First-principles data

When HfSiC2 (space group Cm) is calculated with DFT (LDA), the E_f is -0.28 eV per atom.
We ran r²SCAN+D4 on Bi3SbSe3Te3 (space group R3m) (remark: doubtful: it includes the strain energy of another functional's geometry) and found that its E_f is -0.31 eV per atom.
When HgPb3Te4 (space group R3m) is calculated with r²SCAN+rVV10 (remark: doubtful: it includes the strain energy of another functional's geometry), the E_f is -0.20 eV per atom.
When Ge2Si5C5 (space group Cm) is calculated with DFT-PBE, the E_f is 0.58 eV per atom.
We ran SevenNet-0 (machine-learned potential) on Zn5CuO6 (space group P3m1) and found that its E_f is -1.29 eV per atom.
We ran DFT (LDA) on rutile (titanium(IV) oxide) and found that its E_f is -3.39 eV per atom. In the lab, it shows a formation enthalpy of -218 kcal/mol (rutile).
When TaSiC2 (space group Pmm2) is calculated with revPBE (remark: doubtful: it includes the strain energy of another functional's geometry), the E_f is 0.45 eV per atom.
We ran PBE+U on NaBaCo2F7 (space group Imma) and found that its E_f is -2.97 eV per atom.
When CoMnSr2O6 (space group P4/mmm) is calculated with DFT-PBE, the E_f is -1.98 eV per atom.
We ran PBE+D3(BJ) on MoSSe (space group P-6m2) and found that its E_f is -0.84 eV per atom.
We ran DFT-PBEsol on InAl7N8 (space group P4/mmm) and found that its E_f is -1.11 eV per atom.
We ran rVV10 on ZrWSe2Te2 (space group P2/m) (remark: doubtful: it includes the strain energy of another functional's geometry) and found that its E_f is -0.45 eV per atom.
When C11Si (space group Cm) is calculated with DFT-PBEsol (remark: doubtful: it includes the strain energy of another functional's geometry), the E_f is 0.29 eV per atom.
When ordered Ge0.75Sn0.25 (space group P3m1) is calculated with revTPSS (remark: doubtful: it includes the strain energy of another functional's geometry), the E_f is 0.05 eV per atom.
We ran DFT-r2SCAN on trigonal GST147 (remark: doubtful: it includes the strain energy of another functional's geometry) and found that its E_f is -0.11 eV per atom. When it is measured, the formation enthalpy is -135.32 kJ/mol, or -0.11687 eV/atom (layered tetradymite-like, 298 K, silver-saturated, extrapolated from 455-505 K, EMF of galvanic cells).
When ordered Si0.5Sn0.5 (space group P3m1) is calculated with DFT (LDA), the E_f is 0.19 eV per atom.
We ran DFT-r2SCAN on ordered Ge0.5Si0.5O2 (space group P-3m1) and found that its E_f is -2.31 eV per atom.
We ran DFT-r2SCAN on LuScSi2O7 (space group C2) (remark: doubtful: it includes the strain energy of another functional's geometry) and found that its E_f is -3.54 eV per atom.
When MoLi4O4 (space group I4/m) is calculated with DFT-PBE, the E_f is -1.93 eV per atom.
We ran MACE-MPA-0 (machine-learned potential) on ordered HgS0.25Se0.25Te0.5 (space group Pm) and found that its E_f is -0.16 eV per atom.
When HfSSe (space group P3m1) is calculated with DFT (LDA) (remark: doubtful: it includes the strain energy of another functional's geometry), the E_f is -1.52 eV per atom.
We ran DFT-PBE on PtPdTi2GeSi (space group Pmm2) and found that its E_f is -0.77 eV per atom.
When Cd4S3Se (space group P3m1) is calculated with DFT-r2SCAN, the E_f is -0.78 eV per atom.
When BiIn2Se4 (space group P4/nnc) is calculated with MS2 (remark: doubtful: it includes the strain energy of another functional's geometry), the E_f is -0.48 eV per atom.